First-principles data

bare Ru(0001), reaction Ru(EtCp)2 → C14H17Ru* + H* (by C-H scission; Ru(EtCp)2 = bis(ethylcyclopentadienyl)ruthenium) at a full inhibitor layer of chlorotrimethylsilane (bound by SiMe3Cl → SiC3H8Cl* + ½ H2; 1.9 per nm²), less one molecule per cell,, 1.57 nm² cell / r2SCAN+rVV10 (remark: an unconfirmed saddle; the inhibitors move aside, over an unknown barrier; the reference layer relaxed to a lower form) / Bader atomic charge of the Ru atom taking part in the reaction, at the transition state 0.09 e / Bader atomic charge of the C atom taking part in the reaction, at the transition state -0.27 e / Bader atomic charge of the H atom taking part in the reaction, at the transition state -0.02 e